Within rev-vdW-DF2//r2SCAN+rVV10, the reaction O-HfCl3* + O → O-HfOCl2* + Cl (ligand's substitution by a radical; following O-H* + HfCl4 → O-HfCl3* + HCl; the grafted Hf is bonded to two O and one OH of the surface) on (-111) surface of monoclinic HfO2, hydroxylated with 2.3 terminal and 2.3 bridging OH per nm² (computational cell spanning 1.31 nm^2) (remark: not checked against measurements) is found to have a reaction energy (from the separated reactants to the separated products) of -0.71 eV.

The band of the Si-N stretch of NH2 bonded to Si (one mode per cell) at the reacting site after the step N-H* + SiMe2(NMe2)2 → N-SiMe(NMe2)2* + CH4 on (0001) face of beta-Si3N4 carrying 6.0 NH2 sites and 6.0 NH sites per nm² (slab model with a cell area of 1.5 nm²) was studied in r2SCAN+rVV10 (remark: the product may have lower forms), where its mean length of the stretching bonds equals 1.723 Å and its Cartesian force constant between the bond's two atoms (along the bond) equals 20.4 eV/Å².

Within r2SCAN, an extra Ar atom in amorphous Ti35Si22N43 (mean over cells) (remark: not checked against measurements; a most stable site has a host atom moved to another place, and a lower one may have been missed; a learned potential made the glass) is found to have a zero-point correction to the solution energy at the most stable site (from Ar gas) of 0.03 eV.

Within HSE06, C on O's site in monoclinic ZrO2 [P21/c] (threefold O site, charge -2) is found to have an on-site force constant of C (softest direction) of 4.0 eV/Å², an on-site force constant of C (intermediate direction) of 20.8 eV/Å² and an on-site force constant of C (stiffest direction) of 37.2 eV/Å².

Within r2SCAN molecular dynamics, the recoil ejection of Cl from the surface of Mo(110), with half a layer of O in threefold hollows (2×1), then modified (added Cl: 7.2 per nm²) (kick along the outward normal to the Cl atom, which has 3 Cl-Mo bonds to the surface and is outermost, 1.12 nm² cell at 0 K, one trajectory after a recoil of 3.317 eV) (remark: the fragment may still share charge with the slab where its flight was stopped) is found to have a force pulling the Cl back (at 13.99 fs) of 1.52 eV/Å, a force pulling the Cl back (at 26.3 fs) of 1.43 eV/Å, a force pulling the Cl back (at 43.5 fs) of 1.07 eV/Å, a force pulling the Cl back (at 64.5 fs) of 0.67 eV/Å and a force pulling the Cl back (at 85.5 fs) of 0.33 eV/Å.

Within ωB97X-D3(BJ), the W(CH3)5(NH2) + NH3 → W(CH3)4(NH2)2 + CH4 protolysis transition state in the gas phase (on the singlet potential energy surface) is found to have a H-C distance (forming bond) of 1.37 Å and a H-C Mayer bond order (forming bond) of 0.46.

Within PBE0-D3(BJ)//ωB97X-D3(BJ), the gas-phase dissociative ionization e⁻ + MnCp(CO)2(PH3) → Mn(CO)2(PH3)⁺ + Cp + 2 e⁻ (remark: not checked against measurements; the double hybrid and the other functionals disagree) is found to have a thermochemical threshold energy at 0 K of 10.10 eV.

the deprotonation of [Sn(C3H2O4)(OH)2(H2O)2] to [Sn(C3H2O4)(OH)3(H2O)]⁻ and H⁺ in aqueous solution (ligand, in any protonation state: malonate) was studied in DLPNO-CCSD(T)/CBS//B3LYP-D4 plus ωB97M-V/SMD solvation with no outer waters and a literature proton hydration energy (remark: the same calculation in ωB97M-V/SMD missed its lab check; the method's mean absolute error on like measurements is 4.4 log units), where its pKa at 25 °C equals 0.7.

Within PBEsol (partly with r2SCAN force constants) + T-matrix and Boltzmann transport, a Si-on-Zn substitution in zincblende zinc selenide [F-43m, no. 216] (1×10²⁰ cm⁻³ of defects in the +2 charge state, neglecting phonon-carrier scattering) (remark: the same calculation in r2SCAN missed its lab check on dopants that give free carriers; the defect's scattering is probably a little low) is found to have a mean phonon-defect scattering rate from the force-constant change alone (0.5 THz) of 0.024 ns⁻¹, a mean phonon-defect scattering rate from the force-constant change alone (1 THz) of 0.50 ns⁻¹, a mean phonon-defect scattering rate from the force-constant change alone (1.5 THz) of 12 ns⁻¹, a mean phonon-defect scattering rate from the force-constant change alone (2 THz) of 64 ns⁻¹ and a mean phonon-defect scattering rate from the force-constant change alone (3 THz) of 50 ns⁻¹.

Within rev-vdW-DF2, the splitting of SiH3SiHSiH3* into SiH3SiH* and SiH3* on the scandium/silicon-terminated (010) face of ScSi (c the shortest axis, b the longest) (remark: not checked against measurements) is found to have a reaction energy (each species adsorbed separately) of -0.57 eV.

Within HSE06 on r2SCAN+rVV10 geometries, Y-doped layered hexagonal ZnO with charge-compensating cation vacancies (Y on 8.33%, vacancies on 4.17% of cation sites), layers held flat (σ = 0, single SQS configuration, Zn42Y4O48) (remark: not checked against measurements) is found to have a highest filled level relative to the wurtzite phase's (aligned at the anions) of -0.01 eV and a lowest empty level relative to the wurtzite phase's (aligned at the anions) of 0.00 eV.

Within r2SCAN+rVV10 on rev-vdW-DF2 geometries, an ordered monolayer of the carboxylic acid C3H6O2 (R-COOH → RCOO* + ½ H2, R = ethyl) on adsorbate-free Au(111) surface (areal density 4.58 nm⁻², 1-molecule supercell) (remark: not checked against measurements; without the herringbone reconstruction) is found to have a reaction energy per molecule (from the uncoated surface and the gas, negative if favourable) of 0.00 eV and a work function of the uncoated surface of 5.25 eV.

Within r2SCAN, In migration by the vacancy mechanism in Nb4N3 [I4/mmm] (on Nb's site, paired with a vacancy of Nb) is found to have a Bader charge of In (at the transition state) of 1.07 e, a magnetic moment of In (at the transition state) of 0 μB, a relaxation volume (at the transition state) of 1.4 Å³, a shortest In-N distance (at the transition state) of 2.27 Å and a shortest In-Nb distance (at the transition state) of 2.85 Å.

Within HSE06 (relaxed in HSE06), interstitial O in amorphous In-Ga-Zn-O with an In:Ga:Zn atomic ratio of 2:1:2 (site whose relaxed geometry at charge 0 is a peroxide anion, neighbors Zn at 1.94 and 1.95 Å for one O, Ga at 1.90 Å and Zn at 2.10 Å for its partner, E_F at the bottom of the conduction band, ½O2 as reference) (remark: a learned potential made the glass; not checked against measurements, and a related check on crystals missed; one site in one model; includes a lasting rearrangement of the glass; a lower form of another sort isn't counted) is found to have a formation energy (charge -1) of 0.56 eV.

One H2 molecule in amorphous Zr2Al2O7 (at one cell's bottleneck, centred 1.78 Å from the nearest atom of the undisturbed glass, closest contact H to O 1.82 Å, at the transition state) was studied in r2SCAN+rVV10 (remark: a learned potential made the glass; for the intact gas, which may also react with the glass; the gas only turns or shifts at the saddle), where its harmonic wavenumber of the guest with the glass held still (highest mode) equals 4080 cm-1, its harmonic wavenumber of the guest with the glass held still (2nd highest mode) equals 1310 cm-1, its harmonic wavenumber of the guest with the glass held still (3rd highest mode) equals 1090 cm-1, its harmonic wavenumber of the guest with the glass held still (4th highest mode) equals 960 cm-1 and its harmonic wavenumber of the guest with the glass held still (5th highest mode) equals 930 cm-1.

Within HSE06, a Ga vacancy with added 2 H near the interface of pseudomorphic Al0.25Ga0.75N on GaN(0001) (4.2 Å into the Al0.25Ga0.75N from interface 1, the Ga face, (0001), of GaN against Al0.25Ga0.75N) (remark: one site in one model; the defect moves or rebonds away from this site; a broken-symmetry spin state; not checked against measurements) is found to have a binding energy (positive if bound) relative to 2 separate atoms of interstitial H 5.0 Å into the Al0.25Ga0.75N (Fermi level at the VBM of GaN) of 1.76 eV.